formula & space group & theory & result \\
\hline
CaCe(BO3)2 & R-3 & r2SCAN shifted to the HSE06 gap & n_o(589 nm) 1.96; c-axis refractive index at 589 nm 1.84 \\
La₂Zn₂O₅ & Pnma & r2SCAN shifted to the HSE06 gap & a-axis refractive index at 589 nm 2.04; n (E ∥ b, λ = 589 nm) 2.08; c-axis refractive index at 589 nm 2.05 \\
Ni4Nb2O9 & Pbcn & r2SCAN+U shifted to the HSE06 gap & a-axis refractive index at 589 nm 2.23; n (E ∥ b, λ = 589 nm) 2.28; c-axis refractive index at 589 nm 2.29 \\
Li₂PaNpN₄ & I4̄m2 & r2SCAN shifted to the HSE06 gap & n_o(589 nm) 3.13; c-axis refractive index at 589 nm 2.92 \\
NaScCr2O8·2H2O & C2/c & r2SCAN shifted to the HSE06 gap & refractive index at 589 nm at 21° to the c axis 1.99; n (E ∥ b, λ = 589 nm) 2.04; refractive index at 589 nm in a direction 42° from the a axis 2.11 \\
C₁₁H₁₀N₂O & Cc & r2SCAN+rVV10 shifted to the HSE06 gap & refractive index at 589 nm at 23° to the c axis 1.59; n (E ∥ b, λ = 589 nm) 1.92; refractive index at 589 nm in a direction 10° from the a axis 1.95 \\
BiSe₂ & C2/m & r2SCAN shifted to the HSE06 gap + spin-orbit coupling & refractive index at 589 nm at 33° to the c axis 4.22; refractive index at 589 nm in a direction 51° from the a axis 4.28; n (E ∥ b, λ = 589 nm) 4.52 \\
CsY₂InSe₄ & P6̄m2 & r2SCAN+rVV10 shifted to the HSE06 gap & n_o(589 nm) 2.79; c-axis refractive index at 589 nm 2.88 \\
RaAg2GeS4 & I-42m & r2SCAN shifted to the HSE06 gap & n_o(589 nm) 2.59; c-axis refractive index at 589 nm 2.40 \\
C₂H₂₄Co₂N₂₂O₈ & P1̄ & r2SCAN+rVV10 shifted to the HSE06 gap & RI at 589 nm (vibration direction 23° from b) 1.66; refractive index at 589 nm in a direction 23° from the a axis 1.88; refractive index at 589 nm at 28° to the c axis 2.08 \\
C₂₂H₂₈I₂N₄O₂PtS₂ & P1̄ & r2SCAN+rVV10 shifted to the HSE06 gap & refractive index at 589 nm in a direction 41° from the a axis 1.78; RI at 589 nm (vibration direction 40° from b) 2.00; refractive index at 589 nm at 18° to the c axis 2.02 \\
CaPb₂SnBr₈ & P2/m & r2SCAN+rVV10 shifted to the HSE06 gap & refractive index at 589 nm at 39° to the c axis 2.23; n (E ∥ b, λ = 589 nm) 2.26; refractive index at 589 nm in a direction 38° from the a axis 2.27 \\
RbNaRuO₃ & C2/c & r2SCAN shifted to the HSE06 gap & a-axis refractive index at 589 nm 1.93; n (E ∥ b, λ = 589 nm) 2.20; n(589 nm, E ⊥ ab) 2.50 \\
KCaPSe₄ & P2₁/m & r2SCAN+rVV10 shifted to the HSE06 gap & refractive index at 589 nm at 35° to the c axis 2.30; n (E ∥ b, λ = 589 nm) 2.41; refractive index at 589 nm in a direction 17° from the a axis 2.42 \\
C₁₄H₂₀N₂S₂ & P2₁/c & r2SCAN+rVV10 shifted to the HSE06 gap & refractive index at 589 nm in a direction 9° from the a axis 1.74; RI at 589 nm (close to the ab-plane normal) 1.95; n (E ∥ b, λ = 589 nm) 1.97 \\
CsRbRu₂O₈ & C2/m & r2SCAN shifted to the HSE06 gap & refractive index at 589 nm at 19° to the c axis 1.51; n (E ∥ b, λ = 589 nm) 1.67; refractive index at 589 nm in a direction 45° from the a axis 1.83 \\
AgScTe2 & R3m & r2SCAN+rVV10 shifted to the HSE06 gap & n_o(589 nm) 4.17; c-axis refractive index at 589 nm 4.16 \\
MgCd₄S₅ & R3m & r2SCAN+rVV10 shifted to the HSE06 gap & n_o(589 nm) 2.38; c-axis refractive index at 589 nm 2.37 \\
K₄ZnF₆ & R3̄c & r2SCAN shifted to the HSE06 gap & n_o(589 nm) 1.42; c-axis refractive index at 589 nm 1.43 \\
YCuS2 & Pnma & r2SCAN shifted to the HSE06 gap & a-axis refractive index at 589 nm 2.66; n (E ∥ b, λ = 589 nm) 2.82; c-axis refractive index at 589 nm 2.85 \\
PtGeS & Pca2₁ & r2SCAN shifted to the HSE06 gap & a-axis refractive index at 589 nm 5.09; n (E ∥ b, λ = 589 nm) 4.92; c-axis refractive index at 589 nm 5.08 \\
Na₂UMo₂O₁₀ & P2₁2₁2₁ & r2SCAN shifted to the HSE06 gap & a-axis refractive index at 589 nm 1.90; n (E ∥ b, λ = 589 nm) 1.88; c-axis refractive index at 589 nm 1.90 \\
SrAl4Te7 & Pmn21 & r2SCAN+rVV10 shifted to the HSE06 gap & a-axis refractive index at 589 nm 2.90; n (E ∥ b, λ = 589 nm) 2.79; c-axis refractive index at 589 nm 2.80 \\
Na3TbHo2S6 & C2/m & r2SCAN shifted to the HSE06 gap & n(589 nm, E ⊥ ab) 2.22; n (E ∥ b, λ = 589 nm) 2.36; a-axis refractive index at 589 nm 2.36 \\
NaSeO₂Cl & P2₁/m & r2SCAN shifted to the HSE06 gap & refractive index at 589 nm in a direction 35° from the a axis 1.80; refractive index at 589 nm at 21° to the c axis 2.03; n (E ∥ b, λ = 589 nm) 2.23 \\
La₂Cu₂O₅ & P1̄ & r2SCAN shifted to the HSE06 gap & index of refraction at 589 nm for light polarized almost perpendicular to the ac-plane 2.30; refractive index at 589 nm in a direction 7° from the a axis 2.53; refractive index at 589 nm at 9° to the c axis 2.65 \\
CsNaLiAs & P2₁/m & r2SCAN+rVV10 shifted to the HSE06 gap & n (E ∥ b, λ = 589 nm) 2.74; refractive index at 589 nm in a direction 13° from the a axis 2.98; refractive index at 589 nm at 11° to the c axis 3.25 \\
YI3 & R-3 & r2SCAN+rVV10 shifted to the HSE06 gap & n_o(589 nm) 2.19; c-axis refractive index at 589 nm 2.16 \\
Ag₂CuMgF₆ & P2₁/c & r2SCAN shifted to the HSE06 gap & n (E ∥ b, λ = 589 nm) 1.59; refractive index at 589 nm in a direction 21° from the a axis 1.59; refractive index at 589 nm at 16° to the c axis 1.62 \\
BaCeV₂O₈ & P3̄m1 & r2SCAN shifted to the HSE06 gap & n_o(589 nm) 1.97; c-axis refractive index at 589 nm 2.05 \\
NaMg4Bi3 & R-3m & r2SCAN+rVV10 shifted to the HSE06 gap & n_o(589 nm) 4.07; c-axis refractive index at 589 nm 4.26 \\
La₂BiH₂I & P3̄m1 & r2SCAN shifted to the HSE06 gap & n_o(589 nm) 3.60; c-axis refractive index at 589 nm 3.87 \\